Simulation summary

amorphous In-Ga-Zn oxide (In:Ga:Zn = 4:1:1), In atom (with a share of the trapped electrons; neighbours O at 2.06, 2.18 and 2.20 Å; nearest metal In at 2.79 Å; 2.01 Å from the defect) at an O vacancy (charge 0; the missing O was bonded to 4 In; nearest metals In at 2.0 Å, In at 2.1 Å, In at 2.5 Å, In at 2.7 Å and Ga at 3.4 Å) by HSE06 ΔSCF on r2SCAN geometries (remark: not checked against measurements; a learned potential made the glass) -> In 3d chemical shift in binding energy, referenced to the average of all In sites in the defect-free film -0.20 eV
a-InGaZnO (In:Ga:Zn = 5:1:6), In atom (neighbours O at 2.04, 2.04, 2.06 and 2.06 Å; nearest metal Ga at 3.16 Å; 2.24 Å from the defect) at an O vacancy (charge +2; the missing O was bonded to 2 In and 2 Zn; nearest metals Zn at 2.2 Å, In at 2.2 Å, Zn at 2.6 Å, In at 2.6 Å and Ga at 3.3 Å) by LAK ΔSCF on r2SCAN geometries (remark: not checked against measurements; a learned potential made the glass; without the cell's charged background, about 0.2 eV higher per unit of positive charge) -> In 3d chemical shift in binding energy, referenced to the average of all In sites in the defect-free film 0.66 eV
amorphous In2O3, In atom (with a share of the trapped electrons; neighbours O at 2.15, 2.20, 2.22, 2.32 and 2.48 Å; nearest metal In at 2.82 Å; 3.98 Å from the defect) at interstitial H (charge -1; as a hydroxyl; nearest metals In at 2.5 Å, In at 2.6 Å, In at 2.7 Å, In at 2.8 Å and In at 2.9 Å) by HSE06 ΔSCF on r2SCAN geometries (remark: not checked against measurements; a learned potential made the glass; it may ionize in a larger cell; metals trap two of the electrons, and in HSE06 such forms are almost never as stable as charge +1; includes a lasting rearrangement of the glass; without the cell's charged background, about 0.2 eV higher per unit of positive charge) -> In 3d chemical shift in binding energy, referenced to the average of all In sites in the defect-free film -0.11 eV
indium zinc oxide (amorphous, 1 In per 3 Zn), In atom (neighbours O at 2.05, 2.17, 2.19, 2.27 and 2.29 Å; nearest metal Zn at 2.96 Å; 3.04 Å from the defect) at interstitial H (charge +1; as a hydroxyl; nearest metals Zn at 2.3 Å, Zn at 2.5 Å, In at 2.8 Å, In at 2.8 Å and In at 3.0 Å) by LAK ΔSCF on r2SCAN geometries (remark: not checked against measurements; a learned potential made the glass; includes a lasting rearrangement of the glass; without the cell's charged background, about 0.2 eV higher per unit of positive charge) -> In 3d chemical shift in binding energy, referenced to the average of all In sites in the defect-free film 0.32 eV